First-principles data

According to r²SCAN with HSE06 band edges, a P dopant on a N site (P_N) in rhombohedral Al2C3N6 [#167] (remark: further charges may be stable) has a no. of unpaired electrons for defect charge +4 of 0.00, a no. of unpaired electrons for defect charge +2 of 0.00, a no. of unpaired electrons for defect charge +1 of 1 and a no. of unpaired electrons for defect charge 0 of 0.00.